Simulation summary

When scheelite-type barium tungsten oxide is calculated with WC, the heat of formation is -2.66 eV per atom. Experiment gives BaWO4 (I41/a) a formation enthalpy of -1703 kJ/mol (298 K).
We ran DFT-PBEsol on Ga2AgKS4 (space group I-42m) and found that its V/N is 23.3 Å3/atom.
We ran PBEsol+DMFT on CdRuSr2O6 (space group C2/m) and found that its computed band gap is 0.00 eV.
We ran PET-MAD-S 1.6 (machine-learned potential) on InPt2Te3 (space group P-3m1) and found that its G_Hill is 20.42 GPa, its Young's modulus (Voigt–Reuss–Hill average) is 51.12 GPa, its C11 is 89.32 GPa, its C12 is 33.58 GPa, its C13 is 23.51 GPa and its C33 is 28.14 GPa.
When C (space group R-3m) (+1.2% shear strain between [1-100] and [0001]) is calculated with rVV10 (remark: doubtful: the k-mesh, or the interpolation on it, may be too coarse; without LO-TO splitting), the highest Γ-point phonon frequency is 1564 1/cm. As measured, unstrained C (diamond, Fd-3m) has a highest zone-centre phonon of 1332 cm⁻¹ (single crystal, T2g, Raman).
When Rh3Ti2Y (space group P4/mmm) (using the YHf2Rh3 cell parameters) is calculated with PET-OMat-S (machine-learned potential) (remark: without LO-TO splitting), the highest Γ-point phonon frequency is 241 1/cm.
We ran HSEsol on CaMgAu2Al (space group I-4m2) and found that its computed band gap is 0.00 eV.
We ran DFT-PBEsol on Mo2BP (space group P63/mmc) and found that its bulk modulus B_0 is 253 GPa.
When Ti2V3C4 (space group C2/m) (at 8 GPa) is calculated with DFT-r2SCAN, the V/N is 9.9 Å3/atom.
We ran optB88-vdW on InScPbCa (space group F-43m) and found that its lowest ω_opt(Γ) (< 0 if imaginary) is 93.17 1/cm.
We ran DFT-HSE06 on BaZnO2 (barium zinc oxide) (space group Cmcm) (P = 15 GPa) and found that its computed direct band gap is 4.279 eV.
When moganite (SiO2) (space group C2/c) (+1% biaxial strain in the (010) plane) is calculated with r2SCAN+D3(BJ)-ATM, the strain energy is 0.772 meV per atom and the average in-plane normal stress (+ tensile, − compressive) is 0.990 GPa.
We ran DFT-PBEsol on MoO3 (molybdic anhydride) (space group P4/ncc) and found that its heat of formation is -1.96 eV per atom. When MoO3 (molybdite, Pnma) is measured, the formation enthalpy is -745.2 kJ/mol (298 K).
When Cd4RbP2As (space group P4/mmm) is calculated with PET-OMat-S (machine-learned potential) (remark: without LO-TO splitting), the highest Γ-point phonon frequency is 235 1/cm.
We ran PET-OMAD-S (machine-learned potential) on HfAlSi (space group P-62m) and found that its heat of formation is -0.53 eV per atom.
We ran r2SCAN+D3(BJ)-ATM on Cd2Ag2Cs2Te3Se (space group C2) and found that its lowest ω_opt(Γ) (< 0 if imaginary) is 30.30 1/cm, its one-third of the trace of the high-frequency dielectric tensor is 6.159 and its zero-frequency electronic refractive index (directional average) is 2.482.
When Ni4CaS8 (space group R-3m) is calculated with HSE03, the V/N is 19.7 Å3/atom.
When InScMg2 (space group P4/mmm) is calculated with PET-OMAD-S (machine-learned potential), the bulk modulus B_0 is 52 GPa.
When ZnInScSe3 (space group Cmcm) is calculated with OFR2, the computed band gap is 1.25 eV.
We ran DFT-HSE06 on CdZn5STe3Se2 (space group Cm) and found that its heat of formation is -0.71 eV per atom.
We ran MACE-MPA-0 (machine-learned potential) on Ba2Y2O5 (space group C2/m) and found that its lowest ω_opt(Γ) (< 0 if imaginary) is 80.46 1/cm.
We ran DFT-PBEsol on CuMgP (space group F-43m) (remark: doubtful) and found that its average electron effective mass is 0.10 m0.
When VTi3C2N2 (space group Cmmm) is calculated with r2SCAN+SOC, the heat of formation is -1.39 eV per atom.
When MgLa2SiO6 (space group R-3) is calculated with DFT-PBEsol, the directionally averaged hole effective mass (harmonic mean) is 1.758 m0, the C11 is 257.6 GPa, the C12 is 163.6 GPa, the C13 is 101.4 GPa and the C33 is 352.7 GPa.